Q: What does HSE06-D3(BJ)//r²SCAN+rVV10 give for the reaction O-H* + HfCl4 → O-HfCl3* + HCl at a full inhibitor layer of (dimethylamino)trimethylsilane (bound by SiMe3(NMe2) + H* → SiC3H9* + C2H7N; 3.0 per nm²) on hydroxylated (-111) surface of monoclinic ZrO2, with 4.5 bridging OH groups per nm² (supercell area of 1.33 nm²) (remark: not checked against measurements; the separated products may be too high)?
A: The ΔE, separated reactants → separated products is 1.76 eV.

Q: What does rev-vdW-DF2 give for SiH2Cl* → SiH2* + Cl* on Mo(110) (remark: this method missed its lab check; the saddle is mainly another motion than the bond's breaking)?
A: The forward activation barrier from the adsorbed reactant is 0.46 eV.

Q: What does rev-vdW-DF2//r²SCAN+rVV10 give for CO on F- and NH-terminated β-Si3N4(0001) (6.0 and 6.0 per nm², respectively) (molecularly adsorbed at 0.67 per nm²) (remark: not checked against measurements)?
A: The E_slab+ads − E_slab − E_ads,free is -0.17 eV.

Task: estimate the r²SCAN result for a free-standing 1.86 nm thick (100) film of NiAl in Pm-3m (13 atomic layers, both faces Al-terminated, 300 K, current along [010]) (remark: not checked against measurements).
Answer: conductance per unit width in the ballistic limit (Fermi energy shifted by -0.2 eV) 23.8 G₀/nm, conductance per unit width in the ballistic limit (Fermi energy shifted by -0.1 eV) 23.0 G₀/nm, conductance per unit width in the ballistic limit (Fermi energy shifted by +0.1 eV) 24.0 G₀/nm and conductance per unit width in the ballistic limit (Fermi energy shifted by +0.2 eV) 23.9 G₀/nm

Task: estimate the r²SCAN result for GaAs in F-43m, #216 (stretched along [100] with all other stress components relaxed to a constant 2 GPa hydrostatic tension, stress and strain in excess of their hydrostatic values).
Answer: ε_trans (⊥ load, ⊥ [010]) at ε_axial = +15% -2.7 %, ε_trans (⊥ load, ⊥ [010]) at ε_axial = +17.5% -2.9 %, ε_trans (⊥ load, ⊥ [010]) at ε_axial = +20% -3.1 %, ε_trans (⊥ load, ⊥ [010]) at ε_axial = +22.5% -3.3 %, ε_trans (⊥ load, ⊥ [010]) at ε_axial = +25% -3.4 % and ε_trans (⊥ load, ⊥ [010]) at ε_axial = +27.5% -3.7 %

Task: estimate the PBEsol on rescaled r²SCAN geometries result for a free-standing 1.21 nm thick (110) film of Rh in Fm-3m, #225 (9 ML thick) (remark: not checked against measurements).
Answer: energy ΔE above the bulk crystalline phase (T = 0 K) 0.400 eV/atom and excess energy per unit nominal surface area at 0 K 2.86 J/m^2

Q: What does PBEsol on HSE06 geometries give for the point defect N_{O} in MgO (charge +2, spin 1/2, about C2v symmetry, nucleus: O with 1 N at 1.46 Å and 4 Mg at 1.98 to 2.29 Å, 1.46 Å from the atom with the most spin) (remark: this charge is never the stable one)?
A: The ¹⁷O A_iso is -5.32 MHz, the ¹⁷O dipolar hyperfine coupling T (A∥ = a_iso + 2T) is -24.0 MHz, the ¹⁷O quadrupolar coupling constant CQ is -12.6 MHz and the spin-up minus spin-down electron count in the atom's Voronoi cell is 0.135 electrons.

Task: estimate the binary-encounter-Bethe (BEB) theory on Hartree-Fock orbitals with an ωB97M-V threshold result for gaseous SbO2Cl (name: chlorodioxoantimony) (remark: not checked against measurements).
Answer: maximum total ionisation cross section by electron impact 8.78 Å² and electron energy at the ionization cross section maximum 83 eV